Ca2HfH8 (P-3m1); r2SCAN; theoretical band gap: 0.0 eV
N4 Sc2 Sn3 (P-3m1, No. 164); r2SCAN+rVV10; theoretical band gap: 0.6 eV